- free-standing TiO₂(110) thin film (rutile, P42/mnm, 6 cation layers), 2×1 cell, bare, doped with 2 Sm for Ti and 1 O vacancy per 38 Å² cell, dopants in the middle layers: one-shot HSE06 on r²SCAN+rVV10 orbitals and geometries (remark: not checked against measurements) solution energy (taking up bixbyite Sm2O3 and giving off rutile TiO2) 0.589 eV per Sm